Simulation summary

- BaSr7Ti8O24 (space group Pm-3m), partner: Pd(001): r²SCAN+rVV10 adhesion energy per unit area on Pd(001) calculated with r2SCAN+rVV10 1.91 J m⁻², adhesion-to-cohesion ratio for contact with palladium (001) at the r²SCAN-rVV10 level 0.46
- InNbO3 (space group R-3), partner: Pd(001), face: (0 0 1): r²SCAN+rVV10 adhesion energy per unit area on Pd(001) calculated with r2SCAN+rVV10 1.82 J m⁻², adhesion-to-cohesion ratio for contact with palladium (001) at the r²SCAN-rVV10 level 0.43, γ<sub>int</sub> with Pd(001) (r²SCAN+rVV10) 0.43 J m⁻²